Computed values

I atom loss from gaseous ZrClI to form ZrCl by r2SCAN-D4//ωB97X-D3(BJ) (remark: not checked against measurements; a ground state's spin is unsure) → D_0 3.83 eV
gas-phase dissociation TiCl2(NMe2)2 → TiCl(NMe2)2 + Cl by ωB97M-V//ωB97X-D3(BJ) (remark: not checked against measurements) → D_0 4.38 eV
F atom loss from gaseous WFCl4 to form WCl4 by ωB97M-V//ωB97X-D3(BJ) (remark: not checked against measurements) → D_0 4.23 eV
gas-phase Zr(SH)4 fragmentation yielding Zr(SH)3 and SH by PBE0-D3(BJ)//ωB97X-D3(BJ) (remark: not checked against measurements) → D_0 3.80 eV